Simulation summary

At the DFT (r2SCAN) level, Ni₂La₅SrN₆ (P4mm, No. 99) (remark: the magnetic order is undecided) shows a total magnetic moment per atom of 0.09 μB/atom.
According to HSEsol, Rb₅CsTe₃ (Pnma, No. 62) has a calculated band gap with SOC of 2.16 eV and an E_hull (compound itself excluded from the hull) of 39 meV per atom.